Calculated properties

crystal  symmetry  system  functional  remark  substitution energy [eV]
YTi2Pd9  P4/mmm  copper atom occupying a palladium lattice site (Cu_Pd) (site 4 of 4), 1 in 18  vdW-DF2  doubtful: it includes the strain energy of another functional's geometry  0.7
Rh6SnSb  Fm-3m  arsenic atom occupying a tin lattice site (As_Sn), 1 in 4  DFT (PBEsol)  -  0.3